Formula  Symmetry  Case  Theory  Remark  Result
metathesis reaction PtF₆ + SiCl₄ → PtClF₅ + SiCl₃F in the gas phase  -  -  ωB97X-D3(BJ)  -  entropy of reaction at 298 K and 1 bar 28.5 J/(mol K); ZPE correction to ΔH_rxn -0.7 kJ mol⁻¹
(101)-oriented alpha-cristobalite SiO₂ with a silanol number of 4.9 OH/nm2 (all single silanols)  -  reaction O-Al(NMe2)2* + NH3 → O-Al(NH2)(NMe2)* + HNMe2 (co-reactant's ligand exchange; following O-H* + Al(NMe2)3 → O-Al(NMe2)2* + HNMe2; the grafted Al is bonded to one O and one OH of the surface), 1.63 nm² cell  r2SCAN+rVV10  the saddle covers only a later part of the step  lower limit of the transition-state imaginary vibrational frequency 232 cm⁻¹
gas-phase dissociation AlMe2(NC4H8)⁻ → AlMe(NC4H8)⁻ + CH3  -  ligand: pyrrolidino  ωB97M-V//ωB97X-D3(BJ)  not checked against measurements; the ion is at best metastable  reaction energy for dissociation at 0 K 2.30 eV
metathesis reaction ZnH(C₂H₅) + SiH₄ → ZnH₂ + SiH₃CH₂CH₃ in the gas phase  -  -  transition-state theory with Eckart tunneling on ωB97M-V//ωB97X-D3(BJ)  not checked against measurements  log₁₀ reaction probability per collision (100 °C, high-pressure limit) -22.6; log₁₀ reaction probability per collision (200 °C, high-pressure limit) -18.7; log₁₀ reaction probability per collision (300 °C, high-pressure limit) -16.1; log₁₀ reaction probability per collision (400 °C, high-pressure limit) -14.3
freestanding ZnO thin film with (0001) orientation and 7 cation layers derived from the wurtzite structure (P63mc)  -  2×2 cell, with 2 × (OH⁻ added on the positive face and H⁺ added on the negative face), doped with 2 N for O and 1 O vacancy per 36 Å² cell, dopants in the outermost cation layer at the polarization's negative face  r2SCAN+rVV10  this method missed its lab check; unsure, as the film's gap is nearly or fully closed in r2SCAN+rVV10 with the dopants in the middle  dopant E_seg vs. mid-film position (favorable if negative) -1.356 eV per N
reaction Ni(CH2CHCH2)(Cp)* → Ni(CH2CCH2)(Cp)* + H* on Ni-terminated δ-Ni2Si(100) (axes b < a < c) precovered with 7.6 H per nm²  -  1.05 nm² cell  RPBE//rev-vdW-DF2  the surface itself rearranges; the layer rearranges into a higher form than its reference, and a lower one may exist; only an estimate, as no saddle converged  E_TS relative to the gas-phase reactant 1.31 eV
Al₃Sc(111)/N-terminated TiN(111) coincidence interface with an interstitial C atom  -  one solute atom per 0.87 nm², matched at 1:4 surface cells, rotated by 0°, TiN strained by -3.4% and -3.4%  RPBE  the same calculation in r2SCAN missed its lab check; an idealized interface, with no sites tried inside the TiN; the conductor would break within itself first  solute-induced change in the work of separation per solute atom in the Rice-Wang model, solute on the TiN side after fracture (negative = embrittling) -0.85 eV
amorphous ZnSnO3  -  reaction Zn-O + NH3 → Zn-NH2 + H-O of one molecule with one Zn-O bond, at one 1.92 Å bond picked for a low transition state, with the attacked Zn bonded to 4 O, and the leaving O to 2 Zn and 1 Sn at angles of 123° and 125° to the bond  transition-state theory on r2SCAN+rVV10  not checked against measurements; a learned potential made the glass; other bonds change too; includes the molecule's move from another atom, where it may react more easily; rough, as the saddle's unstable mode wasn't resolved; the attacked bond doesn't fully break; no tunnelling or back reaction  log₁₀ A (pre-exponential factor A in s⁻¹, with zero-point correction, 25 °C) 13.7; log₁₀ A (pre-exponential factor A in s⁻¹, with zero-point correction, 400 °C) 13.3; log₁₀ A (pre-exponential factor A in s⁻¹, with zero-point correction, 900 °C) 13.3
clean platinum (111) surface  -  ordered monolayer of the phosphonic acid C8H19O3P (R-PO(OH)2 → RPO3* + H2, R = octyl), 4.28 molecules per nm², 2 per cell  optB88-vdW on rev-vdW-DF2 geometries  this kind of calculation missed its lab check; such changes were mostly too negative; noisy by about 0.05 eV  change in work function after coating (Δφ) -1.51 eV
the aqueous cleavage of the Si-N bond of Si(OH)3-NHSiH3 (a cluster model of silicon nitride) by HF2⁻  -  2 further explicit waters, etchant at 1 mol/L, associative path  PBE0-D3(BJ)/SMD//B3LYP-D4  this method missed its lab check; the change with temperature is unreliable; ωB97M-V's Si-N barriers are far below those from measured etch rates  log10 of the reaction rate per bond in 1/s from the Eyring equation at 80 °C with 1 M etchant 3.9
C-type O₃Y₂  -  silicon atom occupying an yttrium lattice site (SiY), charge +2, spin 1/2, on the Y site with 6 O at a mean 2.28 Å, about C1 symmetry, nucleus: Si with 4 O at 1.68 to 1.69 Å, part of the defect, 2.97 Å from the atom with the most spin  HSE06  the isotropic part lacks core polarization  isotropic ²⁹Si hyperfine parameter A_iso 2.39 MHz; anisotropic ²⁹Si hyperfine constant b (A∥ = a + 2b) -0.49 MHz
transition state for the gas-phase ligand-exchange reaction MoO₂I₂ + BCl₃ → MoO₂ClI + BCl₂I  -  singlet path, step 1 of 2  ωB97X-D3(BJ)  -  B-I internuclear distance for the bond formed in going from reactants to products 2.50 Å; Mayer bond index of the B-I bond that the reaction creates 0.53
amorphous In2O3  -  reaction In-O + NH3 → In-NH2 + H-O of one molecule with one In-O bond, at one 2.21 Å bond picked for a low transition state, with the attacked In bonded to 5 O, and the leaving O to 4 In at angles of 86°, 94° and 146° to the bond  r2SCAN+rVV10  a learned potential made the glass; other bonds change too; counted from a lower form of the glass  ΔZPE of the pre-reaction complex (vs. free molecule + bare glass) 0.17 eV; ΔE_ZPE at the TS (vs. free gas + empty glass) 0.11 eV; ZPVE contribution to the reaction energy ΔE_r (w.r.t. the gas-phase reactant and guest-free glass) 0.12 eV
In-Ga-O in the amorphous phase (In:Ga at. ratio 3:1)  -  In atom (bonded to 6 O; 2.79 Å from the defect) at interstitial H (charge -1; as a hydroxyl; nearest metals Ga at 2.4 Å, In at 2.6 Å, In at 2.7 Å, In at 2.8 Å and In at 2.9 Å)  LAK on r2SCAN geometries  such values missed their lab check, which had only other elements; a learned potential made the glass; metals trap two of the electrons, and in HSE06 such forms are almost never as stable as charge +1; includes a lasting rearrangement of the glass  quadrupole coupling constant C_Q of ¹¹⁵In 144 MHz
SiClF* scission to SiF* + Cl* on Si-terminated ZrSi₂ (021) (axis convention c < a < b)  -  -  harmonic transition-state theory on rev-vdW-DF2  this method missed its lab check on barriers; the barrier may be too low, as DFT didn't follow the whole path; the saddle is mainly another motion than the bond's breaking  log10 k_fwd (s⁻¹) at 200 °C 9.7; log10 k_fwd (s⁻¹) at 300 °C 10.1; log10 k_fwd (s⁻¹) at 400 °C 10.4; 300 °C reverse rate constant per site at unit coverages, log10(k/s⁻¹) 3.6
bare m-HfO₂(001) surface  -  surface O atom (bonded to Hf, and to Ge of the adsorbate; 0.6 Å above the adsorbate-free surface's top heavy atom) beside reacted GeH4 (split into GeH3 (on O) and H (on Hf)), coverage 0.95 per nm²  HSE06 ΔSCF on r2SCAN+rVV10 geometries  its lab check passed, but had no case like this; the surface is metastable, as it has a lower form; other products may be lower  E_B(O 1s) (adsorbate-free surface E_vac = 0, calibrated to one experimental line) 536.16 eV; O 1s binding energy shift relative to the substrate peak 0.12 eV
O vacancy near the amorphous SiO₂/β-Ga₂O₃(010) interface  -  1.5 Å into the amorphous SiO2 from interface 1, at a site bonded to 2 Si  HSE06  one site in one model; this method missed its lab check  isotropic 29Si hyperfine splitting constant of the atom bearing the most spin density, in the +1 charge state -1066.3 MHz
BiSbTe₃  P2/m  palladium atom occupying an antimony lattice site (PdSb), an ordered alloy  HSE06  this charge state isn't settled  nearest-neighbor Pd-Te distance (charge state +1) 2.72 Å; Pd off-site displacement, q = +1 0.30 Å; nearest-neighbor Pd-Te distance (charge state -1) 2.68 Å; Pd off-site displacement, q = -1 0.25 Å; nearest-neighbor Pd-Te distance (charge state -3) 2.64 Å; Pd off-site displacement, q = -3 1.63 Å
In-Ga-O in the amorphous phase (In:Ga at. ratio 1:1)  -  Ga atom (bonded to 5 O; to 4 O without the defect; 3.53 Å from the defect) at an O vacancy (charge +2; the missing O was bonded to 1 In and 2 Ga; nearest metals In at 2.4 Å, Ga at 2.9 Å, In at 3.3 Å, Ga at 3.4 Å and Ga at 3.5 Å)  HSE06 on r2SCAN geometries  such values missed their lab check; a learned potential made the glass; includes a lasting rearrangement of the glass  ⁷¹Ga quadrupole coupling constant (C_Q) -18.8 MHz
reaction Ir(hfac)(CO)₂* → Ir(hfac)(CO)* + CO* on Ir(111) precovered with 23.0 B per nm²  -  1.61 nm² cell, hfac: hexafluoroacetylacetonate  RPBE//rev-vdW-DF2  the layer has a lower arrangement that the search missed; the surface itself rearranges; the layer rearranges into a higher form than its reference, and a lower one may exist; the search may have missed a lower arrangement of the layer  E_TS relative to the gas-phase reactant -0.01 eV; coverage-induced shift of the transition-state energy from its clean-surface value, both relative to the gas phase -0.17 eV
ordered Hf₀.₅Zr₀.₅O₂  Pc  scandium atom occupying a hafnium lattice site (ScHf), polar orthorhombic phase, Hf and Zr in alternate (001) planes, charge 0, spin 1/2, about C1 symmetry, nucleus: Zr with 7 O at 2.02 to 2.27 Å, 2.27 Å from the atom with the most spin  HSE06  a lower, rearranged state exists; the isotropic part lacks core polarization  axial hyperfine parameter b of ⁹¹Zr (defined by A∥ = a + 2b) 0.26 MHz
attack of OH⁻(aq) that breaks the Y–O bond of Y(OH)₂(H₂O)-OSi(OH)₃ (a cluster representing yttrium silicate)  -  3 further explicit waters, etchant at 1 mol/L, hydrolysis  LC-ωPBE-D3(BJ)/SMD//B3LYP-D4  this method missed its lab check; includes the metal's uptake of water; the metal may hold too few waters; forms with a further bridge, which can be much lower, were left out  Gibbs free energy of the product complex relative to the separated reactants at 25 °C -42.6 kJ mol⁻¹
InAlP2  P-4m2  Ce on In's site  HSE06  -  nearest-neighbor Ce-P distance (charge state 0) 2.75 Å; Ce off-site displacement, q = 0 0.07 Å
In-Zn-O in the amorphous phase (In:Zn at. ratio 5:1)  -  In atom (bonded to 5 O at 2.00 to 2.47 Å), defect-free, quenched sample 5  r2SCAN with semicore states  such values missed their lab check, which had only other elements; a learned potential made the glass  quadrupole coupling constant C_Q of ¹¹⁵In 261 MHz